DFT (r2SCAN) gives tetragonal ScRh2Pt in P4/mmm, No. 123 a minimum rhodium–platinum bond distance d_min of 2.77 Å and a minimum scandium–rhodium bond distance d_min of 2.77 Å.
DFT (r2SCAN) predicts that Ca2PdPt3Al4 in P-4m2 has a minimum platinum–aluminum bond distance d_min of 2.47 Å, a minimum palladium–aluminum bond distance d_min of 2.49 Å and a minimum calcium–platinum bond distance d_min of 3.28 Å.
r²SCAN+U predicts that monoclinic CuCoRhF6 in Pc, No. 7 has a minimum copper–fluorine bond distance d_min of 1.95 Å, a minimum cobalt–fluorine bond distance d_min of 1.96 Å and a minimum rhodium–fluorine bond distance d_min of 1.99 Å.
r²SCAN+rVV10 predicts that C16H12Cl4N2 in P21/c has a minimum carbon–hydrogen bond distance d_min of 1.08 Å, a minimum carbon–nitrogen bond distance d_min of 1.27 Å, a d_NN(C–C) of 1.38 Å and a minimum carbon–chlorine bond distance d_min of 1.73 Å.
DFT (r2SCAN) predicts that tetragonal TiNbPdZn in P4mm, No. 99 has a minimum palladium–zinc bond distance d_min of 2.65 Å, a minimum titanium–palladium bond distance d_min of 2.76 Å and a d_NN(Nb–Nb) of 2.82 Å.
r²SCAN+rVV10 gives Ba5IrBi2 in Pnma a minimum barium–iridium bond distance d_min of 2.98 Å and a minimum barium–bismuth bond distance d_min of 3.54 Å.
DFT (r2SCAN) gives monoclinic RaBiO3 in C2/m, No. 12 a minimum bismuth–oxygen bond distance d_min of 2.13 Å and a minimum radium–oxygen bond distance d_min of 2.89 Å.
DFT (r2SCAN) gives monoclinic Pd3Pt2In in P21/m, No. 11 a minimum palladium–platinum bond distance d_min of 2.76 Å and a minimum palladium–indium bond distance d_min of 2.79 Å.